{"compound": "tetragonal indium phosphide", "space_group": "I-4m2", "system": "Sn substitutional on In (SnIn), -0.5% biaxial strain in the (001) plane, 1/16 doping", "method": "PBE", "lattice constant a [Å]": 4.192, "lattice constant c [Å]": 6.037, "mean distance from the doped site to its 4 nearest neighbours [Å]": 2.578, "change in volume per atom [%]": 0.849}
{"compound": "orthorhombic titanium orthosilicate", "space_group": "Cmmm", "system": "(1 0 0) surface, 9.4 Å slab", "method": "PBEsol", "electron affinity [eV]": 6.85}
{"compound": "InGaSe2", "space_group": "Cm", "system": "sheet, 1 layer", "method": "r2SCAN+D3(BJ)", "remark": "doubtful", "electron affinity [eV]": 3.52}
{"compound": "orthorhombic Ag2PdSn", "space_group": "Pmmn", "system": "(1 0 0) surface, 4.6 Å slab", "method": "LDA", "density of states within about 0.2 eV of the Fermi level [states/eV per atom]": 0.540}
{"compound": "beta-germanium nitride", "space_group": "P6_3/m", "system": "(0001) surface, 7.7 Å slab", "method": "PBEsol", "ionization energy [eV]": 6.00}
{"compound": "L1₀-ordered AuAg", "system": "(1 1 0) surface, 4.1 Å slab", "method": "PBE", "surface energy [J/m2]": 0.89}
{"compound": "1T-platinum diselenide", "system": "neutral antisite Pt on the Se sublattice (PtSe), (0001)-oriented, in-plane biaxial strain of +2.4%, supercell size 27 atoms", "method": "rev-vdW-DF2", "density of states within about 0.4 eV of the Fermi level [states/eV per atom]": 0.260}
{"compound": "tetragonal divanadium nitride", "space_group": "I4_1/amd", "method": "PBEsol", "lattice constant a [Å]": 3.966, "lattice constant c [Å]": 7.950, "density [g/cm³]": 6.156, "mean distance to the nearest neighbour [Å]": 1.928, "shortest distance between two atoms [Å]": 1.928, "measured": "V2N (P-31m): density = 5.99 g/cm³"}
{"compound": "orthorhombic ordered GaP0.5As0.5", "space_group": "Pmc2_1", "system": "(1 1 0) surface, 6.9 Å slab", "method": "PW91", "ionization energy [eV]": 5.21}
{"compound": "orthorhombic platinum silicide", "space_group": "Pnma", "system": "neutral missing Si atom (VSi), 32-atom host supercell", "method": "PBEsol", "density of states within about 0.4 eV of the Fermi level [states/eV per atom]": 0.231}
{"compound": "SnGe", "space_group": "R-3m", "system": "(0001) surface, 14.1 Å film, hydrogen-capped", "method": "PBEsol", "distance between the film's outermost nuclei other than H [Å]": 11.17, "shortest distance between two atoms other than H [Å]": 2.455}
{"compound": "orthorhombic ordered Zr0.5Ti0.5Ge", "space_group": "Amm2", "system": "(0 1 0) surface, 7.7 Å slab", "method": "LDA", "density of states within about 0.2 eV of the Fermi level [states/eV per atom]": 0.735}
{"compound": "monoclinic GaAlSiO5", "space_group": "Pc", "method": "r2SCAN", "mean electron mass [m_e]": 0.42}
{"compound": "trigonal Nb2CN", "space_group": "P-3m1", "system": "Ta substitutional on Nb (TaNb), +2% biaxial strain in the (0001) plane, 1/18 doping", "method": "PBEsol", "lattice constant a [Å]": 3.073, "lattice constant c [Å]": 5.369, "mean distance from the doped site to its 6 nearest neighbours [Å]": 2.216, "change in volume per atom [%]": 0.021}
{"compound": "InGa2AlO6", "space_group": "R3", "method": "MACE-MPA-0 (machine-learned potential)", "elastic Debye temperature [K]": 564.8}
{"compound": "InGaAl2Se2S4", "space_group": "Pm", "method": "PET-OMat-S (machine-learned potential)", "energy of formation [eV/atom]": -0.74}